MnAgLi2Cl6 (P1, triclinic) was studied in LDA, where its calculated widest gap near the Fermi level equals 0.469 eV and its calculated gap between filled and empty levels equals 0.000 eV. A neutral beryllium monovacancy (4-fold site) in Be4NaAs3 (R-3m, rhombohedral) (32-atom supercell) was studied in HSE06 (remark: doubtful: the k-mesh, or the interpolation on it, may be too coarse), where its calculated widest gap near the Fermi level equals 1.095 eV.